Calculated properties

Q: What does PET-MAD (a learned potential) give for the Si²⁺–N_O–Ge_Si jump of B across site 32 (Ge on the Si⁴⁺ site, ∠Si–O–Si = 168°) in model B of the Si(001)/SiO2 interface at a strain of +7.0%?
A: The energy change in the hop is -0.359 eV and the migration barrier is 2.25 eV.

Q: What does r2SCAN (VASP, relaxed, test path: True) give for the S jump across Si–O–Si bridge 30 (144°) of the model C Si(111)–SiO2 interface, following Sn–Te–Ge in place of Si¹⁺–O–Si⁴⁺?
A: The energy change in the hop is 0.0489 eV and the migration barrier is 0.795 eV.

Q: What does the mean of r2SCAN and BEEF-vdW give for O/Ag(111) at +5% strain?
A: The O adsorption energy at 1/4 ML is -0.636 eV, the O adsorption energy from 1/4 to 1/2 ML is 0.303 eV, the O adsorption energy from 1/2 to 1 ML is 1.41 eV, the change in work function at 1/4 ML is 1.07 eV, the upright O vibration at 1/4 ML is 299 cm⁻¹ and the energy of swapping the top two layers under oxygen is 0.00 eV/atom.

Task: estimate the a tunnelling model on HSE06 + spin-orbit coupling result for the boron atom replacing silicon at film site 1, with 2 titanium and 4 silicon neighbours, in wide sample 4 of an amorphous Ti0.50Si0.50 contact to silicon.
Answer: log10 of the contact resistivity in Ω cm² -8.07

Task: estimate the PET-MAD (a learned potential, unrelaxed) result for boron replacing silicon at site 2 (surrounded by 2 Ge and 2 Si) in atomic layer 3 of sample 3 of an amorphous Ti0.62(Si,Ge)0.38 contact on Si0.5Ge0.5.
Answer: segregation energy from the bulk 0.166 eV

Q: What does HSE06 hybrid DFT give for the O–Ge_Si–O hop of P at Si(001)/SiO2 (model A, site 32, Ge at the Si⁴⁺ position, θ(Si–O–Si) = 167°, 165°)?
A: The energy change in the hop is -0.245 eV and the migration barrier is 0.601 eV.

Task: estimate the r2SCAN (VASP, relaxed, force limit: 0.01) result for Sn substituting for Si in plane 3 (site 3, 4 Si neighbors) at the a-Co0.50Si0.50/Si interface, sample 2.
Answer: segregation energy from the bulk -0.0746 eV, shift of the electron barrier -0.0142 eV and volume added by the dopant 6.73 Å³

Q: What does kinetic Monte Carlo on r2SCAN (our DFT code) give for O/Pd(1 ML)/Au(111) (30 L O2 dosed at 400 K)?
A: The oxygen coverage is 0.17 ML.